First-principles data

Formula, Case, Theory, Remark, Result
clean tungsten (110) surface, "reaction HfCp(NMe2)3 → C11H22HfN3* + H* (by C-H scission; HfCp(NMe2)3 = (cyclopentadienyl)tris(dimethylamido)hafnium) at a full inhibitor layer of isopropanol (bound by iPrOH → C3H7O* + ½ H2; 4.0 per nm²), supercell area of 1.48 nm²", r2SCAN+rVV10, not checked against measurements, reaction energy (from the separated reactants to the adsorbed products) 0.46 eV
"N-transfer step from adsorbed CCN to the Rh(111) surface, CCN* → C2* + N*", -, RPBE//rev-vdW-DF2, not checked against measurements, reaction energy (each species adsorbed separately) 0.66 eV
the reaction CNH2* → CNH* + H* on Si-terminated hexagonal MoSi2(10-11), -, r2SCAN+rVV10//rev-vdW-DF2, not checked against measurements, reaction energy (each species adsorbed separately) -0.45 eV
"beta-Si3N4 (0001) surface, 6.0 NH2/nm² + 6.0 NH/nm²", "reaction Hf-N-H* + TaCl5 → Hf-N-TaCl4* + HCl (next cycle's ligand exchange; following N-H* + HfCl4 → N-HfCl3* + HCl and then N-HfCl3* + NH3 → N-HfCl2(NH2)* + HCl and then N-HfCl2(NH2)* + NH3 → N-HfCl(NH2)2* + HCl and then N-HfCl(NH2)2* + NH3 → N-Hf(NH2)3* + HCl; the grafted Hf is bonded to one N and two NH2 of the surface), surface supercell of 1.50 nm²", HSE06-D3(BJ)//r2SCAN+rVV10, not checked against measurements, "reaction energy (from the separated reactants to the separated products) -1.05 eV; reaction energy (from the separated reactants to the separated products, at the best site found) -1.62 eV; reaction energy (from the separated reactants to the adsorbed products, before desorption) -2.81 eV; desorption energy of the gaseous product 1.75 eV"
bare Mo(110), "reaction Al(iBu)3 → C12H26Al* + H* (by C-H scission; Al(iBu)3 = triisobutylaluminium), 1.54 nm² cell", RPBE//r2SCAN+rVV10, not checked against measurements, "reaction energy (from the separated reactants to the adsorbed products, with the surface annealed) -0.25 eV"
the reaction AlH2F* → AlHF* + H* on Al/Ir-terminated IrAl(110), -, optB88-vdW//rev-vdW-DF2, this method puts whole depositions too far uphill; a bond is so stretched that an adsorbate may be little more than its pieces, reaction energy (each species adsorbed separately) -0.26 eV
Langmuir–Hinshelwood step HCl* + O* → OH* + Cl* on Al/Co-terminated CoAl(110), -, RPBE//rev-vdW-DF2, not checked against measurements, reaction energy (each species adsorbed separately) -1.02 eV
a-Al2O3 with an OH site density of 7.2 sites/nm², "reaction O-H* + BCl3 → O-BCl2* + HCl, supercell area of 1.11 nm²", optB88-vdW//r2SCAN+rVV10, not checked against measurements; one patch of a glass that a learned potential made; the slab has a lower form, "reaction energy (from the separated reactants to the separated products, with the surface annealed) -1.20 eV"
"Si0.5Ge0.5(100)-(2×1), with one H on each dimer atom", "etch step (*Si)GeH3 + *Si-H → *Si + *Si + GeH4(g) (GeH4 leaving, with a neighbour's H; once the site has reacted with 2 H2), at the Ge that starts bonded to H at 1.53, H at 1.53, H at 1.54 and Si at 2.39 Å, whose 2.39 Å bond breaks, 1.22 nm² cell", rev-vdW-DF2//r2SCAN+rVV10, not checked against measurements; may include the relief of strain in an etched pit; one random arrangement of the alloy, "reaction energy (to the adsorbed products, before desorption) 1.35 eV"
"Si(100)-(2×1), with one Cl on each dimer atom", "reaction B2H6 → B2H5* + H* (opening one of the surface's Si-Si bonds), 1.18 nm² cell", r2SCAN+rVV10, not checked against measurements, reaction energy (from the separated reactants to the adsorbed products) 0.90 eV
reaction Ru(acac)2(CO)* → Ru(acac)2* + CO* on Ru(10-15), acac: acetylacetonate, rev-vdW-DF2, this method puts whole depositions too far uphill, reaction energy (each species adsorbed separately) -0.46 eV
elementary reaction TaNBr3* + H* → TaNBr2* + HBr* on ε-TaN(10-11) with N termination, -, RPBE//rev-vdW-DF2, this method puts whole depositions too far uphill, reaction energy (each species adsorbed separately) 2.02 eV
reaction Al(CH3CH(CH2)CH3)3* + TiCpCl3* → Al(CH3CH(CH2)CH3)3Cl* + TiCpCl2* on Al-terminated γ-TiAl(110), -, RPBE//rev-vdW-DF2, this method puts whole depositions too far uphill; may include the slab's own magnetism, reaction energy (each species adsorbed separately) -0.72 eV
reaction AlH(iPr-amd)* → Al(iPr-amd)* + H* on Cu(111), "iPr-amd: N,N'-diisopropylacetamidinate", RPBE//rev-vdW-DF2, this method puts whole depositions too far uphill, reaction energy (each species adsorbed separately) -0.09 eV
Si3H8* + Cl* → SiH3SiH2SiH2* + HCl* on NiSi(111) (Ni/Si termination), -, RPBE//rev-vdW-DF2, not checked against measurements, reaction energy (each species adsorbed separately) 0.69 eV
otherwise clean 2×1-reconstructed Si(001) with one P atom at the closest like top site that shares no bond with the site, "reaction H* + H* → H2(g) (recombinative desorption) at neighbouring atoms of two dimers in one row (Si-H and Si-H), surface supercell of 2.36 nm²", HSE06-D3(BJ)//r2SCAN+rVV10, not checked against measurements; a bare dimer is flat rather than buckled in some state, "reaction energy (to the separated products) 1.94 eV; reaction energy (to the adsorbed products, before desorption) 2.10 eV"
elementary step H* + Ta(CH3CH(CH2)CH3)I4* → CH3CH(CH3)CH3* + TaI4* on Al3Ta(110) (Al termination), -, rev-vdW-DF2, this method puts whole depositions too far uphill, reaction energy (each species adsorbed separately) -1.70 eV
organosilicate glass (SiCOH) with CH3/Si = 1 (Si22C22O33H66 model), "reaction Si-O + HCl → Si-Cl + H-O of one molecule with one Si-O bond, r(Si–O) = 1.65 Å, θ(Si–O–Si) = 128°, one bond selected for low E_product, attacked Si CN = 3 (O) + 1 (C), leaving O CN = 2 (Si)", PBE0-D3(BJ) on r2SCAN+rVV10 geometries, the same calculation in r2SCAN+rVV10 missed its lab check on reaction energies; the glass is a bond-switching model, "reaction energy (from the free gas and the empty glass, negative if favourable) -0.33 eV"
the reaction CH3CH(CH3)NCHCH3* → CH3CH(CH3)NCCH3* + H* on Al/Ni-terminated NiAl(110), -, RPBE//rev-vdW-DF2, not checked against measurements, reaction energy (each species adsorbed separately) 0.17 eV
the reaction SiH3SiHSiH3* → SiH3SiH* + SiH3* on Co/Si-terminated CoSi(100), -, rev-vdW-DF2, not checked against measurements, reaction energy (each species adsorbed separately) 0.38 eV
reaction cyclo[CH(SiCl)CHCHCHCH]* → cyclo[CH(Si)CHCHCHCH]* + Cl* on Si/Ti-terminated C54-TiSi2(131) (axes a < b < c), -, r2SCAN+rVV10//rev-vdW-DF2, not checked against measurements, reaction energy (each species adsorbed separately) -1.02 eV
decomposition of adsorbed IrCl to adsorbed atomic Ir and Cl on silicon-terminated IrSi(011) (b < a < c axis convention), -, RPBE//rev-vdW-DF2, this method puts whole depositions too far uphill, reaction energy (each species adsorbed separately) -0.02 eV
a-SiO2 with an OH site density of 4.1 sites/nm², "reaction [C11H19O2]* + Ru(tmm)(CO)3 → [C11H19O2]Ru(tmm)(CO)2* + CO (Ru(tmm)(CO)3 = tricarbonyl(trimethylenemethane)ruthenium) at a full inhibitor layer of 2,2,6,6-tetramethyl-3,5-heptanedione (enol) (bound by Hthd + OH* → C11H19O2* + H2O; 1.4 per nm²), supercell area of 1.45 nm²", r2SCAN+rVV10, not checked against measurements; one patch of a glass that a learned potential made; the reference layer relaxed to a lower form; the slab has a lower form, reaction energy (from the separated reactants to the adsorbed products) 1.43 eV; reaction energy (from the separated reactants to the separated products) 1.43 eV
"hydrogenated amorphous silicon, with 10% H (modelled as H12Si108)", "reaction Si-H + H2 → Si-H + H2 of one molecule with one Si-H bond, at one 1.5 Å bond picked as typical, with the attacked Si bonded to H at 1.50, Si at 2.33, Si at 2.35 and Si at 2.48 Å, and the leaving H to 1 Si", r2SCAN+rVV10, "this method missed its lab check on reaction energies; a learned potential made the glass; some cells of the glass have a lower form; an exchange, so it measures only a rearrangement of the glass", "reaction energy (from the free gas and the empty glass, with the by-product removed to the gas, negative if favourable) 0.00 eV"